DFT results

r²SCAN run on a-InGaZnO4 at a low density of 5.24 g/cm³, O atom (bonded to 1 In and 2 Ga; 3.00 Å from the defect) at an O vacancy (charge 0; the missing O was bonded to 2 Ga and 1 Zn; nearest metals Ga at 1.6 Å, Ga at 1.7 Å, Zn at 2.6 Å, Ga at 3.3 Å and Zn at 3.5 Å) (remark: such values missed their lab check; a learned potential made the glass) finished: ¹⁷O quadrupole coupling C_Q (eQV_zz/h) = 5.53 MHz, ηQ = 0.41
r²SCAN run on amorphous In-Ga-Zn oxide (In:Ga:Zn = 4:1:1), O atom (bonded to 3 In and 1 Ga at 2.09 to 2.27 Å), defect-free, quenched sample 2 (remark: such values missed their lab check; a learned potential made the glass) finished: ¹⁷O quadrupole coupling C_Q (eQV_zz/h) = -3.58 MHz, ηQ = 0.48
r²SCAN run on amorphous form of Ga2O3, O atom (bonded to 3 Ga; 2.99 Å from the defect) at an O vacancy holding one H (charge +1; as H on metal; the missing O was bonded to 3 Ga; nearest metals Ga at 1.7 Å, Ga at 1.9 Å, Ga at 2.5 Å, Ga at 3.1 Å and Ga at 3.5 Å) (remark: such values missed their lab check; a learned potential made the glass) finished: ¹⁷O quadrupole coupling C_Q (eQV_zz/h) = 6.61 MHz, ηQ = 0.33
r²SCAN run on a-In–Ga–Zn–O with cation ratio In:Ga:Zn = 2:1:2, O atom (bonded to 1 In and 2 Ga at 1.81 to 2.08 Å), non-defective cell, melt-quench realization 3 (remark: such values missed their lab check; a learned potential made the glass) finished: ¹⁷O quadrupole coupling C_Q (eQV_zz/h) = 5.23 MHz, ηQ = 0.59